Computed values

Calculations on a carbon substitutional complexed with cobalt in an interstitial position in diamond cubic silicon (space group Fd-3m, #227) (charge 0, spin 1/2, about C2v symmetry, nucleus: Si with 4 Si at 2.35 to 2.40 Å and 1 Co at 2.50 Å, 2.5 Å from the atom with the most spin) with DFT-HSE06 (remark: the isotropic part lacks core polarization) yield a weakest principal silicon-29 hyperfine coupling of -0.89 MHz, a middle principal silicon-29 HFC value by magnitude of -4.72 MHz and a ²⁹Si principal hyperfine coupling constant of largest magnitude of -5.56 MHz.